Q: What does DFT-r2SCAN give for Sc$_2$Rh$_2$Ga$_3$ intermetallic (space group No. 12)?
A: The Drude plasma energy ħΩ_p is 3.95 eV, the root-mean-square Fermi velocity is 4.66 ×10⁵ m/s, the λ × ρ$_0$ is 16.3 ×10⁻¹⁶ Ω m², the lowest free-carrier plasma energy is 3.45 eV, the ħω_p (max) is 4.49 eV and the ρλ along the most favorable axis is 14.1 ×10⁻¹⁶ Ω m².

Q: What does DFT-r2SCAN give for Mg$_{13}$Al$_{16}$ intermetallic (space group No. 217)?
A: The Drude plasma energy ħΩ_p is 3.92 eV, the root-mean-square Fermi velocity is 5.19 ×10⁵ m/s and the λ × ρ$_0$ is 18.7 ×10⁻¹⁶ Ω m².

Q: What does DFT-r2SCAN give for the nickel zinc arsenide Ni$_2$ZnAs (space group No. 14)?
A: The Drude plasma energy ħΩ_p is 3.00 eV, the root-mean-square Fermi velocity is 3.34 ×10⁵ m/s, the λ × ρ$_0$ is 19.9 ×10⁻¹⁶ Ω m², the lowest free-carrier plasma energy is 2.69 eV, the ħω_p (max) is 3.21 eV and the ρλ along the most favorable axis is 17.4 ×10⁻¹⁶ Ω m².

Task: estimate the DFT-r2SCAN result for FeRh$_2$Ir$_9$ intermetallic (space group No. 123).
Answer: Drude plasma energy ħΩ_p 4.96 eV, root-mean-square Fermi velocity 3.87 ×10⁵ m/s, λ × ρ$_0$ 8.61 ×10⁻¹⁶ Ω m², lowest free-carrier plasma energy 4.23 eV, ħω_p (max) 5.28 eV and ρλ along the most favorable axis 7.79 ×10⁻¹⁶ Ω m²

Task: estimate the r2SCAN+rVV10 result for Ni2PdSe6 (space group C2/m).
Answer: Drude plasma energy ħΩ_p 3.92 eV, root-mean-square Fermi velocity 5.14 ×10⁵ m/s, λ × ρ$_0$ 17.6 ×10⁻¹⁶ Ω m², lowest free-carrier plasma energy 3.66 eV, ħω_p (max) 4.13 eV and ρλ along the most favorable axis 16.5 ×10⁻¹⁶ Ω m²

Task: estimate the DFT-r2SCAN result for Sr2PdCu4Ge3 (space group P-4m2).
Answer: Drude plasma energy ħΩ_p 4.46 eV, root-mean-square Fermi velocity 5.96 ×10⁵ m/s, λ × ρ$_0$ 15.3 ×10⁻¹⁶ Ω m², lowest free-carrier plasma energy 2.10 eV, ħω_p (max) 5.26 eV and ρλ along the most favorable axis 11.1 ×10⁻¹⁶ Ω m²

Q: What does DFT-r2SCAN give for ScRhZn$_{11}$ intermetallic (space group No. 12)?
A: The Drude plasma energy ħΩ_p is 4.37 eV, the root-mean-square Fermi velocity is 5.63 ×10⁵ m/s, the λ × ρ$_0$ is 15.8 ×10⁻¹⁶ Ω m², the lowest free-carrier plasma energy is 4.26 eV, the ħω_p (max) is 4.55 eV and the ρλ along the most favorable axis is 15.3 ×10⁻¹⁶ Ω m².

Q: What does DFT-r2SCAN give for the lanthanum silver gallium germanide LaAg$_2$GaGe (space group No. 129)?
A: The Drude plasma energy ħΩ_p is 4.62 eV, the root-mean-square Fermi velocity is 6.90 ×10⁵ m/s, the λ × ρ$_0$ is 16.8 ×10⁻¹⁶ Ω m², the lowest free-carrier plasma energy is 3.98 eV, the ħω_p (max) is 4.91 eV and the ρλ along the most favorable axis is 14.5 ×10⁻¹⁶ Ω m².

Q: What does DFT-r2SCAN give for Sr2Mn12P7 (space group P-6)?
A: The Drude plasma energy ħΩ_p is 1.01 eV, the root-mean-square Fermi velocity is 1.03 ×10⁵ m/s, the λ × ρ$_0$ is 55.8 ×10⁻¹⁶ Ω m², the lowest free-carrier plasma energy is 0.95 eV, the ħω_p (max) is 1.12 eV and the ρλ along the most favorable axis is 49.8 ×10⁻¹⁶ Ω m².

Q: What does DFT-r2SCAN give for CaYAu$_2$ intermetallic (space group No. 123)?
A: The Drude plasma energy ħΩ_p is 5.75 eV, the root-mean-square Fermi velocity is 6.68 ×10⁵ m/s, the λ × ρ$_0$ is 10.7 ×10⁻¹⁶ Ω m², the lowest free-carrier plasma energy is 5.66 eV, the ħω_p (max) is 5.79 eV and the ρλ along the most favorable axis is 10.3 ×10⁻¹⁶ Ω m².

Task: estimate the DFT-r2SCAN result for MnIrCuGa intermetallic (space group No. 216).
Answer: Drude plasma energy ħΩ_p 4.42 eV, root-mean-square Fermi velocity 5.81 ×10⁵ m/s and λ × ρ$_0$ 15.4 ×10⁻¹⁶ Ω m²

Task: estimate the DFT-r2SCAN result for Ca$_3$LaMg$_4$ intermetallic (space group No. 123).
Answer: Drude plasma energy ħΩ_p 3.69 eV, root-mean-square Fermi velocity 4.59 ×10⁵ m/s, λ × ρ$_0$ 18.0 ×10⁻¹⁶ Ω m², lowest free-carrier plasma energy 3.00 eV, ħω_p (max) 3.99 eV and ρλ along the most favorable axis 16.1 ×10⁻¹⁶ Ω m²

Task: estimate the DFT-r2SCAN result for Sr$_2$LaPt$_4$Ga$_3$ intermetallic (space group No. 115).
Answer: Drude plasma energy ħΩ_p 3.35 eV, root-mean-square Fermi velocity 3.91 ×10⁵ m/s, λ × ρ$_0$ 19.3 ×10⁻¹⁶ Ω m², lowest free-carrier plasma energy 2.13 eV, ħω_p (max) 3.82 eV and ρλ along the most favorable axis 15.5 ×10⁻¹⁶ Ω m²

Task: estimate the DFT-r2SCAN result for Pd$_8$Zn$_2$In intermetallic (space group No. 12).
Answer: Drude plasma energy ħΩ_p 4.43 eV, root-mean-square Fermi velocity 6.02 ×10⁵ m/s, λ × ρ$_0$ 16.6 ×10⁻¹⁶ Ω m², lowest free-carrier plasma energy 3.55 eV, ħω_p (max) 5.02 eV and ρλ along the most favorable axis 13.7 ×10⁻¹⁶ Ω m²

Task: estimate the DFT-r2SCAN result for the yttrium copper germanide Y$_8$CuGe$_5$ (space group No. 82).
Answer: Drude plasma energy ħΩ_p 1.29 eV, root-mean-square Fermi velocity 1.98 ×10⁵ m/s, λ × ρ$_0$ 67.9 ×10⁻¹⁶ Ω m², lowest free-carrier plasma energy 1.09 eV, ħω_p (max) 1.37 eV and ρλ along the most favorable axis 58.6 ×10⁻¹⁶ Ω m²

Q: What does DFT-r2SCAN give for the niobium indium boride Nb$_2$InB (space group No. 166)?
A: The Drude plasma energy ħΩ_p is 2.67 eV, the root-mean-square Fermi velocity is 4.55 ×10⁵ m/s, the λ × ρ$_0$ is 33.6 ×10⁻¹⁶ Ω m², the lowest free-carrier plasma energy is 2.66 eV, the ħω_p (max) is 2.67 eV and the ρλ along the most favorable axis is 32.5 ×10⁻¹⁶ Ω m².

Task: estimate the DFT-r2SCAN result for the nickel boride NiB (space group No. 141).
Answer: Drude plasma energy ħΩ_p 4.30 eV, root-mean-square Fermi velocity 2.86 ×10⁵ m/s, λ × ρ$_0$ 9.81 ×10⁻¹⁶ Ω m², lowest free-carrier plasma energy 3.65 eV, ħω_p (max) 4.60 eV and ρλ along the most favorable axis 8.98 ×10⁻¹⁶ Ω m²

Task: estimate the DFT-r2SCAN result for Hf$_4$Ni$_{15}$Ga intermetallic (space group No. 123).
Answer: Drude plasma energy ħΩ_p 1.87 eV, root-mean-square Fermi velocity 2.35 ×10⁵ m/s, λ × ρ$_0$ 48.3 ×10⁻¹⁶ Ω m², lowest free-carrier plasma energy 1.10 eV, ħω_p (max) 2.16 eV and ρλ along the most favorable axis 35.8 ×10⁻¹⁶ Ω m²

Q: What does r2SCAN+rVV10 give for La$_4$SiSeS$_2$ (space group No. 10)?
A: The Drude plasma energy ħΩ_p is 3.71 eV, the root-mean-square Fermi velocity is 6.10 ×10⁵ m/s, the λ × ρ$_0$ is 22.5 ×10⁻¹⁶ Ω m², the lowest free-carrier plasma energy is 3.57 eV, the ħω_p (max) is 3.96 eV and the ρλ along the most favorable axis is 20.5 ×10⁻¹⁶ Ω m².

Q: What does DFT-r2SCAN give for the manganese iron germanide Mn$_2$FeGe (space group No. 216)?
A: The Drude plasma energy ħΩ_p is 2.48 eV, the root-mean-square Fermi velocity is 2.26 ×10⁵ m/s and the λ × ρ$_0$ is 19.8 ×10⁻¹⁶ Ω m².

Q: What does DFT-r2SCAN give for V$_3$Rh intermetallic (space group No. 63)?
A: The Drude plasma energy ħΩ_p is 3.78 eV, the root-mean-square Fermi velocity is 3.54 ×10⁵ m/s, the λ × ρ$_0$ is 13.2 ×10⁻¹⁶ Ω m², the lowest free-carrier plasma energy is 3.51 eV, the ħω_p (max) is 3.93 eV and the ρλ along the most favorable axis is 12.2 ×10⁻¹⁶ Ω m².

Q: What does DFT-r2SCAN give for LaRhGa5 (space group P4/mmm)?
A: The Drude plasma energy ħΩ_p is 4.96 eV, the root-mean-square Fermi velocity is 7.71 ×10⁵ m/s, the λ × ρ$_0$ is 16.2 ×10⁻¹⁶ Ω m², the lowest free-carrier plasma energy is 4.06 eV, the ħω_p (max) is 5.35 eV and the ρλ along the most favorable axis is 14.0 ×10⁻¹⁶ Ω m².

Q: What does DFT-r2SCAN give for Zr$_3$Cr$_2$Mn$_7$ intermetallic (space group No. 166)?
A: The Drude plasma energy ħΩ_p is 2.53 eV, the root-mean-square Fermi velocity is 2.31 ×10⁵ m/s, the λ × ρ$_0$ is 19.2 ×10⁻¹⁶ Ω m², the lowest free-carrier plasma energy is 2.43 eV, the ħω_p (max) is 2.58 eV and the ρλ along the most favorable axis is 17.9 ×10⁻¹⁶ Ω m².

Q: What does DFT-r2SCAN give for Th2Au3Zn (space group Imm2)?
A: The Drude plasma energy ħΩ_p is 3.88 eV, the root-mean-square Fermi velocity is 4.80 ×10⁵ m/s, the λ × ρ$_0$ is 16.5 ×10⁻¹⁶ Ω m², the lowest free-carrier plasma energy is 3.20 eV, the ħω_p (max) is 4.75 eV and the ρλ along the most favorable axis is 11.1 ×10⁻¹⁶ Ω m².